Calculated properties

| Formula | Space group | Case | Method | Remark | Result |
|---|---|---|---|---|---|
| IrPTe | - | (100) thin film, about 10 Å thick (on the ordered crystal's own axes), with S for the outermost Te | LDA | - | work function 5.2 eV |
| HfTaSSe3 | #156 | Vac_S[0] defect, 24-atom cell, from the pure elements | mBEEF | doubtful: it includes the strain energy of another functional's geometry | formation energy 1.9 eV |
| CaFe2Al3 | #63 | Vac_Ca[0] defect, 24-atom cell | PBEsol | - | mean outward shift of the defect site's first shell of neighbours -0.055 Å; largest shift of a host atom 0.378 Å |
| Ta5Rh | #123 | Sn_Ta defect (site 2 of 3), 1 in 20 | TM | doubtful: it includes the strain energy of another functional's geometry | substitution energy -0.4 eV |
| BiTeS2O | #129 | (101) facet, 11.3 Å film | HSE06 | doubtful: it includes the strain energy of another functional's geometry | surface energy 0.3 J/m² |
| ZrPd2In | #123 | (110) facet, 9.6 Å film | LDA | - | density of states within about 0.2 eV of the Fermi level 0.691 states/eV per atom |
| SrO4Cl2 | #68 | two-dimensional (2D) nanosheet, 1 layer | rev-vdW-DF2 | - | electron affinity 2.2 eV |
| TaNb2MoC2 | P3m1 | N substituting for C (next to 6 Nb), 1 in 8 | optPBE-vdW | doubtful: it includes the strain energy of another functional's geometry | substitution energy -1.0 eV |
| Ba3LaS4 | P2/c | (010) surface, 8.7 Å film | r²SCAN | - | density of states within about 0.2 eV of the Fermi level 0.415 states/eV per atom |
| NbCrN | #129 | (110) facet, 10.6 Å film | HSE06 | - | work function 3.7 eV |
| Sc2Cu2Sn | #127 | (101) facet, 4.7 Å film | HSE12s | - | theoretical band gap 0.0 eV |
| Co4AlSi3Ge4 | #121 | - | r²SCAN | - | volume 14 Å³ per atom |